Calculated properties

formula	case	method	remark	transition level above valence band of monoclinic HfO2 (-1/-2) [eV]
an O vacancy near the interface of monoclinic HfO2(001) on amorphous SiO2	0.6 Å into the amorphous SiO2 from interface 2, at a site bonded to 1 Hf + 1 Si	r²SCAN	one site in one model; one charge is only metastable; the same calculation in HSE06 missed its lab check	5.01